We ran DFT (r2SCAN) on the (0 1 0) surface plane of potassium vanadium oxide (KV$_4$O$_{10}$) in #63 (terminated by 2 O over KO$_2$ and, on the other side, terminated by 2 O over 2 V and 2 O) and found that its surface energy averaged over both terminations is 0.72 J m⁻² and its mean tensile surface stress τ (in-plane average) is 0.8 N/m.
We ran DFT (r2SCAN) on La$_3$Pt$_2$Si$_2$N$_3$(1 0 1) surface in #139 (terminated by half a plane of La over N and La and, on the other side, terminated by half a plane of La over Pt) and found that its surface energy averaged over both terminations is 1.31 J m⁻² and its mean tensile surface stress τ (in-plane average) is 0.1 N/m.
We ran DFT (r2SCAN) on the (110) surface of CaIn in I4/mmm (ending in In over 2 Ca and, on the other side, ending in Ca2In2 over In) and found that its surface energy averaged over both terminations is 0.71 J m⁻² and its mean tensile surface stress τ (in-plane average) is 1.1 N/m.
When the (1 0 1) surface plane of MgZrNi$_2$Bi$_2$ intermetallic in #122 (terminated by Ni over MgBi and, on the other side, terminated by MgBi over Ni) is calculated with DFT (r2SCAN), the surface energy averaged over both terminations is 1.26 J m⁻² and the mean tensile surface stress τ (in-plane average) is 1.0 N/m.
When BeZnSi$_2$As$_4$(0 0 1) surface in #82 (terminated by half a plane of As over ZnSi and, on the other side, terminated by half a plane of As over BeSi) is calculated with DFT (r2SCAN), the surface energy averaged over both terminations is 1.13 J m⁻², the energy of the lowest unoccupied surface state below the CBM is 0.80 eV and the mean tensile surface stress τ (in-plane average) is 1.2 N/m.
When the (1 0 0) surface plane of Zr$_6$Rh$_7$Al$_{16}$ intermetallic in #225 (terminated by 4 Al over Zr and, on the other side, terminated by 4 Al over Zr$_4$Rh$_3$) is calculated with DFT (r2SCAN), the surface energy averaged over both terminations is 2.03 J m⁻² and the mean tensile surface stress τ (in-plane average) is 1.0 N/m.
We ran DFT (r2SCAN) on the (10$\bar{1}$1) surface plane of manganese indium tin sulfide (MnIn$_4$SnS$_8$) in #160 (terminated by Sn over S and, on the other side, terminated by In over In and 4 S) and found that its surface energy averaged over both terminations is 0.41 J m⁻² and its mean tensile surface stress τ (in-plane average) is 1.1 N/m.
We ran DFT (r2SCAN) on the (0001) surface of TaNiP8 in P-31c (ending in Ni over P and, on the other side, ending in P over 3 P) and found that its surface energy averaged over both terminations is 1.04 J m⁻² and its mean tensile surface stress τ (in-plane average) is 1.0 N/m.